With PBE+U, we obtain for Ba3NiRhO6 (barium nickel rhodium oxide) [R-3c, #167] a mean atomic volume of 15.4 Å3/atom.
Calculations on intermetallic La5Sn3 [P6_3/mcm, #193] with PET-MAD-S 1.6 (machine-learned potential) yield a mean atomic volume of 34.4 Å3/atom.